{"formula": "monolayer WSTe stacked on monolayer HfNBr", "xc": "r2SCAN+rVV10 with HSE06 band edges", "remark": "this method failed a lab check: barrier for holes", "valence-band offset (HfNBr minus WSTe) [eV]": -2.425}
{"formula": "Sc2Sb on 3C-SiC(110)", "xc": "DFT-r2SCAN", "γ_int [J/m2]": 1.11}